Calculated properties

a free-standing (011) film of 8 cation layers cut from polar orthorhombic (Pca21) ZrO2, polar axis c, with 1 × (O replaced by N on the positive face and O replaced by F on the negative face) per 38 Å² cell; r2SCAN+rVV10 (remark: not checked against measurements); surface stress f along the 5.27 Å cell axis (f > 0 for tension): 0.00 N/m; in-plane surface stress normal to the 5.27 Å lattice vector (positive = tensile): 5.09 N/m; magnitude of the shear component of the surface stress along the 5.27 Å axis: 0.31 N/m
isolated slab with 8 metal-atom layers built from bulk P21/c Hf0.5Zr0.5O2 in the (110) orientation, 38 Å² in-plane cell with alternate Hf and Zr layers, 3 O replaced by 3 × 2 F at each of the two surfaces; r2SCAN+rVV10 (remark: not checked against measurements); surface stress f along the 5.27 Å cell axis (f > 0 for tension): -0.63 N/m; in-plane surface stress normal to the 5.27 Å lattice vector (positive = tensile): -1.63 N/m; magnitude of the shear component of the surface stress along the 5.27 Å axis: 0.29 N/m